DFT results

Na2Zn2O3 [P4_32_12], +2% biaxial strain in the (100) plane, other dimensions held
functional: LDA
hole effective mass (harmonic mean over directions): 0.816 m_e

NaLiBi2O6 [R3]
functional: mBJ
remark: doubtful
hole effective mass (harmonic mean over directions): 3.089 m_e

Cd3HgSe2Te2 [Pmm2]
functional: SCAN
hole effective mass (harmonic mean over directions): 0.105 m_e

zinc metasilicate (ZnSiO3) [R32]
functional: PBE+D3
remark: doubtful
hole effective mass (harmonic mean over directions): 1.294 m_e